Compound  Space group  System  Theory  Remark  Lowest ω_opt(Γ) (< 0 if imaginary) [cm^-1]
PbSiP2  P3m1  at 2 GPa  CHGNet 0.3.0+D3(BJ) (machine-learned potential)  doubtful: it relaxed to a cell whose proportions differ from the given one's by over 8%  32.13
MgGeNBi  P3m1  -  GGA-PBEsol  -  83.67